DFT results

Task: estimate the r²SCAN+U result for NaFeP2O8 (P-1).
Answer: energy separation to the next valence band of the same spin 0.06 eV